{"compound": "NaBGeO4", "space_group": "I-4", "method": "SevenNet-0 (machine-learned potential)", "elastic constant C44 [GPa]": 42.91, "Poisson's ratio (Hill average)": 0.275, "longitudinal speed of sound in a polycrystal [km/s]": 6.401, "transverse speed of sound in a polycrystal [km/s]": 3.565, "elastic Debye temperature [K]": 518.9}
{"compound": "Ta3Ag", "space_group": "Pm-3n", "method": "r2SCAN+SOC", "density of states within about 0.4 eV of the Fermi level [states/eV per atom]": 1.099}
{"compound": "Zr2AgS4", "space_group": "I4_1/amd", "system": "Ta on the Zr site (Ta_Zr), 1 out of 8", "method": "DFT-r2SCAN", "substitution energy [eV]": 2.23}
{"compound": "ZrTiMoIr", "space_group": "F-43m", "system": "neutral Ti-on-Ir antisite, 32-atom cell, from the pure elements", "method": "DFT-r2SCAN", "defect formation energy [eV]": 1.91}
{"compound": "(010)-oriented ordered PbS0.75Se0.25 surface", "space_group": "P2_1/m", "system": "8.4-Å-thick slab", "method": "DFT-HSE06", "computed band gap [eV]": 1.95}
{"compound": "Pb3O4", "space_group": "Pbam", "system": "Li on the Pb site (Li_Pb) (site 1 of 2), 1 out of 12", "method": "DFT-HSE06", "remark": "doubtful: it includes the strain energy of another functional's geometry", "substitution energy [eV]": 3.46}
{"compound": "rocksalt InSe", "space_group": "Fm-3m", "method": "DFT-r2SCAN", "computed band gap [eV]": 0.00, "observed": "InSe (γ (InSe-I)): band gap 1.27 eV (298 K)"}
{"compound": "BaAg5Zn2", "space_group": "Immm", "method": "DFT-PBEsol", "density of states within about 0.2 eV of the Fermi level [states/eV per atom]": 0.429}
{"compound": "Sn2S3", "system": "P on the S site (P_S) (2-fold site) in a sheet, 1 out of 18", "method": "r2SCAN+D3(BJ)", "substitution energy [eV]": 2.06}
{"compound": "hexagonal CrSi2", "system": "Be on the Si site (Be_Si), 1 out of 18", "method": "DFT-PBEsol", "remark": "doubtful", "substitution energy [eV]": 0.25}
{"compound": "CaAuAgIn", "space_group": "F-43m", "system": "(110) surface, 7.3 Å film", "method": "SG4", "work function [eV]": 3.41}
{"compound": "La2Pd3AlSi4", "space_group": "P-4m2", "system": "neutral H interstitial defect (H_i), 40-atom simulation cell", "method": "r2SCAN+SOC", "density of states within about 0.4 eV of the Fermi level [states/eV per atom]": 0.306}
{"compound": "Cs2Rh2NiS4", "system": "thin film exposing the (110) face, around 8 Å in thickness, indices relative to the ordered structure's axes", "method": "BEEF-vdW", "net moment [μB per atom]": 0.07}
{"compound": "ordered Ga0.75Al0.25As", "space_group": "P-4m2", "system": "Ge on the As site (Ge_As) (next to 2 Al and 2 Ga), 1 out of 16", "method": "DFT-HSE06", "remark": "doubtful: it includes the strain energy of another functional's geometry", "substitution energy [eV]": 2.00}
{"compound": "Fe3Pt", "space_group": "Pm-3n", "method": "PBEsol+DMFT", "largest lasting moment of a d shell in the paramagnet [μB]": 2.427, "largest instantaneous moment of a d shell [μB]": 2.709}
{"compound": "TiNb4TaC6", "space_group": "P1", "system": "S substituting for C (next to 3 Nb, 1 Ta and 2 Ti), 1 in 18", "method": "DFT-PBEsol", "density of states within about 0.4 eV of the Fermi level [states/eV per atom]": 0.338}
{"compound": "(110)-oriented MnP-type PdSn surface", "system": "5.0-Å-thick slab", "method": "r2SCAN+SOC", "remark": "doubtful", "density of states within about 0.2 eV of the Fermi level [states/eV per atom]": 0.321}
{"compound": "CuSO4", "space_group": "P-42c", "system": "(101) surface, 11.8 Å film", "method": "HSEsol", "net moment [μB per atom]": 0.17}
{"compound": "Ta3Ti2C5", "space_group": "R-3m", "method": "DFT-r2SCAN", "density of states within about 0.4 eV of the Fermi level [states/eV per atom]": 0.279}
{"compound": "Fr4AuBr3", "space_group": "Cmmm", "system": "Zn on the Au site (Zn_Au), 1 out of 4", "method": "DFT-HSE06", "lattice constant a [Å]": 10.65, "lattice constant b [Å]": 15.02, "lattice constant c [Å]": 5.358, "mean distance from the doped site to its 6 nearest neighbours [Å]": 3.931, "change in volume per atom [%]": 1.090}
{"compound": "CdZn2S2Se", "space_group": "P6_3mc", "system": "neutral S vacancy (V_S) (next to 4 Zn), relative to the pure elements, supercell of 48 atoms", "method": "r2SCAN+D4", "defect formation energy [eV]": 4.10}
{"compound": "(100)-oriented Sr2Fe2OSe2F2 surface", "space_group": "I4/mmm", "system": "8.0-Å-thick slab", "method": "HSEsol", "remark": "doubtful: it includes the strain energy of another functional's geometry", "surface energy [J/m²]": 1.04}
{"compound": "(001)-oriented YAgS2 surface", "space_group": "P-42_1m", "system": "12.2-Å-thick slab", "method": "SevenNet-0 (machine-learned potential)", "surface energy [J/m²]": 0.50}
{"compound": "GeSi7", "space_group": "P-4m2", "system": "neutral Ge vacancy, 64-atom cell, Ge-rich", "method": "MACE-MPA-0 (machine-learned potential)", "defect formation energy [eV]": 2.47}